DFT results

Q: What does PBEsol on rescaled r2SCAN geometries give for cleavage fracture along a (001) sheet of H_i defects in tetragonal MoSi2 [I4/mmm, no. 139] (C11b structure with 2.44 H atoms per nm² (equivalently 1 per 4 2D primitive cells), neutral cell, separation between planes 1.33 Å apart, both cleavage faces terminated by Si) (remark: not checked against measurements)?
A: The change in relaxed ideal work of fracture per H atom (energy at the new surface minus that in the bulk, negative if embrittling) is -1.65 eV, the relative change in relaxed cleavage energy compared with the pristine crystal is -12.3 % and the ideal work of separation to form two relaxed surfaces is 4.63 J/m2.